Compound & Symmetry & System & Theory & Remark & Result \\
\hline
gas-phase reaction [GaH2Me]2 → 2 GaH2Me & - & - & a collision-limit estimate on ωB97M-V//PBE0-D3(BJ) & not checked against measurements & upper bound on log10(k∞/s⁻¹) at 200 °C 8.1; upper bound on log10(k∞/s⁻¹) at 300 °C 9.9; upper bound on log10(k∞/s⁻¹) at 400 °C 11.2 \\
hydroxylated m-HfO$_{2}$(-111) surface (OH coverage: 2.3 nm⁻² terminal, 2.3 nm⁻² bridging) & - & band of the antisymmetric Ru-C stretch of CH bonded to two C and Ru (one mode per cell) at the reacting site after the step O-H* + RuCp2 → O-Ru(C5H5)* + CpH, cell area 1.3 nm² & GGA-PBEsol & not checked against measurements; the product may have lower forms; less sure, as it couples to atoms that were held; rough, from few k-points & infrared intensity per cell, sum of the two in-plane polarizations 81 km/mol \\
Si vacancy with added H near the interface of Si$_{3}$N$_{4}$ on Si(001) & - & located in Si, interface 1 at a distance of 3.8 Å & HISS & one site in one model; the passivant doesn't stay bonded at the defect; includes a wider rearrangement of the stack; the same calculation in HSE06 missed its lab check & ε(+1/0) − E$_{VBM}$, Si 0.83 eV \\
amorphous In-Ga-Zn-O (In:Ga:Zn = 5:1:3) & - & Zn atom (neighbours O at 1.96, 1.97 and 2.01 Å; H at 1.66 Å; nearest metal Zn at 2.75 Å; 1.66 Å from the defect) at an O vacancy holding one H (charge -1; as H on metal; the missing O was bonded to 2 In and 2 Zn; nearest metals Zn at 1.7 Å, Zn at 2.0 Å, In at 2.3 Å, In at 2.4 Å and Ga at 3.5 Å) & HSE06 ΔSCF on r2SCAN geometries & not checked against measurements; a learned potential made the glass; it may ionize in a larger cell; metals trap two of the electrons, and in HSE06 such forms are almost never as stable as charge +1; without the cell's charged background, about 0.2 eV higher per unit of positive charge & ΔE$_{B}$(Zn 2p) with respect to the pristine-film Zn average 0.72 eV \\
reaction Al(acac)* → Al* + acac* on Al-terminated NiAl(100) & - & acac: acetylacetonate & optB88-vdW//rev-vdW-DF2 & the same calculation in rev-vdW-DF2 missed its lab check; DFT didn't follow the whole path & activation energy (E$_{a}$) relative to the adsorbed reactant state 0.33 eV \\
ruthenium monosilicide & No. 221 & free-standing 1.77 nm thick (111) film, thickness 21 atomic layers, two Si-terminated surfaces, T = 300 K, I ∥ [10-1] & RPBE on rescaled r2SCAN geometries & not checked against measurements & width-normalised ballistic conductance for a chemical potential shift of -0.2 eV 10.6 G₀/nm; width-normalised ballistic conductance for a chemical potential shift of +0.1 eV 8.53 G₀/nm \\
Ru(tmm)(CO)3 adsorbed on Ru(10-15) precovered with 2.4 tmm per nm² & - & 1.69 nm² cell, tmm: trimethylenemethane & r2SCAN+rVV10//rev-vdW-DF2 & the same calculation in rev-vdW-DF2 missed its lab check on clean surfaces; a ligand is bound by another atom than usual & energy of adsorption (negative = exothermic) -3.92 eV \\
WCl$_{2}$F$_{3}$ + HF → WClF$_{4}$ + HCl (gas-phase protonolysis) & - & - & CCSD(T)//ωB97X-D3(BJ) & the same calculation in ωB97M-V missed its lab check on transition metals' reaction enthalpies; strong spin-orbit coupling is left out & Δ$_{r}$H(298 K) -3.9 kJ/mol \\